{"compound": "L12 Ti3Al", "space_group": "Pm-3m", "method": "r²SCAN", "mass per unit volume [g/cc]": 4.27, "energy above the lowest-energy combination of other phases [meV/atom]": 28, "DOS at the Fermi level [per eV per atom]": 0.95, "experiment": "Ti3Al (P63/mmc): density 4.2 g/cm³"}
{"compound": "trirutile LiFe2F6", "space_group": "P42nm", "method": "r2SCAN+U", "mass per unit volume [g/cc]": 3.82, "energy above the lowest-energy combination of other phases [meV/atom]": -6}
{"compound": "Cu7Mn11O24", "space_group": "P1", "method": "r2SCAN+U", "mass per unit volume [g/cc]": 5.44, "energy above the lowest-energy combination of other phases [meV/atom]": 26, "DOS at the Fermi level [per eV per atom]": 0.18}
{"compound": "Nd2Al3Si", "space_group": "P6/mmm", "method": "r²SCAN", "mass per unit volume [g/cc]": 4.80, "energy above the lowest-energy combination of other phases [meV/atom]": 13, "DOS at the Fermi level [per eV per atom]": 0.32}
{"compound": "NaCa7", "space_group": "Fm-3m", "method": "r²SCAN", "mass per unit volume [g/cc]": 1.48, "energy above the lowest-energy combination of other phases [meV/atom]": 38, "cohesive energy (E_coh) [eV/atom]": 1.93, "DOS at the Fermi level [per eV per atom]": 1.26}
{"compound": "cubic CaTiO3", "method": "r²SCAN", "mass per unit volume [g/cc]": 3.95, "energy above the lowest-energy combination of other phases [meV/atom]": 66, "cohesive energy (E_coh) [eV/atom]": 6.43, "experiment": "CaTiO3 (Pnma): density 4.1 g/cm³ (293 K)"}
{"compound": "Sc4NiAg3", "space_group": "P4/mmm", "method": "r²SCAN", "mass per unit volume [g/cc]": 6.21, "energy above the lowest-energy combination of other phases [meV/atom]": 11, "cohesive energy (E_coh) [eV/atom]": 3.98, "DOS at the Fermi level [per eV per atom]": 0.72}
{"compound": "La3Pt3Bi4", "space_group": "I-43d", "method": "r2SCAN+rVV10", "mass per unit volume [g/cc]": 11.56, "energy above the lowest-energy combination of other phases [meV/atom]": 10, "cohesive energy (E_coh) [eV/atom]": 5.12, "DOS at the Fermi level [per eV per atom]": 0.769}
{"compound": "half-Heusler LaPdBi", "method": "r2SCAN+rVV10", "mass per unit volume [g/cc]": 9.23, "energy above the lowest-energy combination of other phases [meV/atom]": -83, "cohesive energy (E_coh) [eV/atom]": 4.83}
{"compound": "BaBi2O6", "space_group": "P-31m", "method": "r²SCAN", "mass per unit volume [g/cc]": 6.88, "energy above the lowest-energy combination of other phases [meV/atom]": -10, "cohesive energy (E_coh) [eV/atom]": 4.12}
{"compound": "Mn2FeMoO6", "space_group": "P1", "method": "r2SCAN+U", "mass per unit volume [g/cc]": 5.38, "energy above the lowest-energy combination of other phases [meV/atom]": 68}
{"compound": "Sm2Pt3Ge5", "space_group": "Ibam", "method": "r²SCAN", "mass per unit volume [g/cc]": 10.98, "energy above the lowest-energy combination of other phases [meV/atom]": 20, "DOS at the Fermi level [per eV per atom]": 0.25}
{"compound": "CrB-type CaSi", "method": "r²SCAN", "mass per unit volume [g/cc]": 2.39, "cohesive energy (E_coh) [eV/atom]": 3.98, "DOS at the Fermi level [per eV per atom]": 0.368, "experiment": "density 2.39 g/cm³ (orthorhombic, 298 K)"}
{"compound": "Ti2NbSi", "space_group": "P42/n", "method": "r²SCAN", "mass per unit volume [g/cc]": 5.50, "energy above the lowest-energy combination of other phases [meV/atom]": -3, "cohesive energy (E_coh) [eV/atom]": 5.65, "DOS at the Fermi level [per eV per atom]": 0.78}
{"compound": "CrTcOF5·4H2O", "space_group": "P21", "method": "r2SCAN+U+rVV10", "mass per unit volume [g/cc]": 3.22, "energy above the lowest-energy combination of other phases [meV/atom]": 24}
{"compound": "OsGe", "space_group": "P213", "method": "r²SCAN", "mass per unit volume [g/cc]": 14.81, "energy above the lowest-energy combination of other phases [meV/atom]": 170, "cohesive energy (E_coh) [eV/atom]": 5.88}